Computed values

Compound, Symmetry, System, Functional, Remark, Result
PbNbO3, "Pm-3m, No. 221", "neutral Nb vacancy, simulation box of 40 atoms", r2SCAN meta-GGA, -, density of states within about 0.4 eV of the Fermi level 0.251 states/eV per atom
Sr2YAsO6, "R-3, No. 148", "Ge substituting for As, 1/4 substitution", DFT (PBEsol), -, substitution energy 0.88 eV
Fe3RhPd2, "Cmmm, No. 65", -, PBEsol+SOC, -, magnetic moment 1.64 μB per atom
Rb2CdSnCl6(10-10) surface, "R-3, No. 148", 8.7 Å thick film, DFT (PBEsol), -, electron affinity 3.41 eV
aluminum niobate, "C2/c, No. 15", -, DFT-LDA, doubtful: it includes the strain energy of another functional's geometry, formation energy -3.19 eV per atom
NaHf2ZrO6, "Cm, No. 8", -, vdW-DF, doubtful: it includes the strain energy of another functional's geometry, formation energy -3.25 eV per atom
KAs2, C2/m, "(010) surface, 10.9 Å film", TM, -, calculated smallest direct gap 0.292 eV
tellurium trioxide, "R-3c, No. 167", "Ge substituting for Te, 1/8 substitution", SCAN, -, net spin moment of the cell 2 μB; largest spin moment on one atom 0.255 μB
NH4At, P-43m, "(110) surface, 12.3 Å film", DFT (PBEsol), -, calculated band gap 2.36 eV
molybdenum mononitride, "P3m1, No. 156", "Cd substituting for Mo, 1/18 substitution", AM05, doubtful: it includes the strain energy of another functional's geometry, substitution energy 2.50 eV
CoCuAl2, "Fm-3m, No. 225", "Li substituting for Cu, 1/8 substitution", HSE06 hybrid DFT, -, substitution energy 0.01 eV
Ti3Co5, "Cmmm, No. 65", "Mo substituting for Ti (8-fold site), 1/12 substitution", r2SCAN meta-GGA, -, density of states within about 0.4 eV of the Fermi level 0.587 states/eV per atom; spin polarisation near the Fermi level 11.90 %; net spin moment of the cell 8.867 μB; largest spin moment on one atom 1.255 μB
Ti3MoRuCo, P4mm, "neutral Co-on-Ru antisite, 24-atom cell, from the pure elements", r2SCAN meta-GGA, -, formation energy 1.07 eV
Ti35Sn, P6/mmm, -, vdW-DF3-opt2, -, density of states within about 0.4 eV of the Fermi level 1.195 states/eV per atom
Ti2Ru3Sb2, "R3m, No. 160", "As substituting for Sb (11-fold site), 1/14 substitution", PET-OMAD-S+D3(BJ) (machine-learned potential), -, substitution energy 0.20 eV
SrNb2V2O11, "Cm, No. 8", "Hf substituting for vanadium (site 1 of 2), 1/4 substitution", r²SCAN+D3(BJ), -, calculated gap between filled and empty levels 1.152 eV
orthorhombic beryllium silicon nitride, "Pna21, No. 33", "Na substituting for Si, 1/8 substitution", HSE06 hybrid DFT, -, calculated widest gap near the Fermi level 4.097 eV; calculated gap between filled and empty levels 0.627 eV; net spin moment of the cell 3 μB; largest spin moment on one atom 0.550 μB
InGaAsSb(110) surface, "P4mm, No. 99", 13.4 Å thick film, r²SCAN+SOC, -, surface energy 0.22 J/m²
FeBi2HfO6, P21/c, "(010) surface, 6.0 Å film", AM05, doubtful: it includes the strain energy of another functional's geometry, surface energy 0.71 J/m²
Ir2Si(311) surface, "Fm-3m, No. 225", 11.8 Å thick film, WC, doubtful: it includes the strain energy of another functional's geometry, surface energy 2.59 J/m²
UCu2P2(11-20) surface, "P-3m1, No. 164", 3.8 Å thick film, r2SCAN meta-GGA, -, density of states within about 0.2 eV of the Fermi level 0.346 states/eV per atom; spin polarisation near the Fermi level 58.43 %; largest spin moment on one atom 2.221 μB
Ca3Pd, "Pnma, No. 62", -, MACE-MPA-0 (machine-learned potential), -, formation energy -0.45 eV per atom
La2OSe2, "Cmc21, No. 36", -, DFT-LDA, doubtful: it includes the strain energy of another functional's geometry, formation energy -2.58 eV per atom
ZrSn4S2Se8, "P3m1, No. 156", "neutral Se-on-Sn antisite defect (site 1 of 4), relative to the pure elements, supercell of 45 atoms", MACE-MPA-0+D3(BJ) (machine-learned potential), -, formation energy 1.86 eV
Zr2N2O, "Immm, No. 71", "vanadium substituting for Zr, doped with 10% vanadium, biaxially strained by +3% in the ordered crystal's own (100) plane", DD-RSH-CAM, -, calculated gap between filled and empty levels 3.502 eV; net spin moment of the cell 1 μB; largest spin moment on one atom 1.047 μB
PtAg3Zn4(110) surface, "P4/mmm, No. 123", 10.2 Å thick film, r2SCAN meta-GGA, -, work function 4.60 eV
Ti4RuAg(110) surface, "P4/mmm, No. 123", 8.5 Å thick film, HSE06 hybrid DFT, -, calculated band gap 0.00 eV
Sb6STe8, "Cm, No. 8", "ultrathin sheet, 1 ML", rVV10, doubtful, ionization energy 5.42 eV
K2LiAgTiS4, "P1, No. 1", -, r²SCAN+rVV10, doubtful: the gap is so narrow that the bands may be inverted, hole mass (harmonic mean over directions) 2.843 m_e
Rh2Ir3Pt3, C222, -, MACE-MPA-0 (machine-learned potential), -, formation energy 0.02 eV per atom
orthorhombic KCNS(010) surface, -, 16.4 Å thick film, DFT-LDA, -, electron affinity 2.17 eV
La2Zn4InGa3, P-4m2, "neutral Zn interstitial, 30-atom cell", r2SCAN meta-GGA, -, largest shift of a host atom 1.115 Å